monoclinic hafnium dioxide, nearest-neighbor Sn_Hf–Ca_Hf pair, charge -1, spin 1/2, about C1 symmetry, nucleus: Ca with 7 O at 2.19 to 2.44 Å, part of the defect, 2.44 Å from the atom with the most spin by HSE06 (remark: this charge is never the stable one; the isotropic part lacks core polarization) -> principal ⁴³Ca hyperfine value (smallest in size) -4.59 MHz, principal ⁴³Ca hyperfine value (middle in size) -4.59 MHz, principal ⁴³Ca hyperfine value (largest in size) -9.09 MHz